DFT (r2SCAN) predicts that N on B's site next to a vacancy of B in h-BN (P63/mmc) (at the measured lattice, charge +2, C2v symmetry, atom: one of the defect's two N, with 2 N as neighbours) (remark: the defect's name may not fit its relaxed structure) has a ∠N–N–N of 118 °.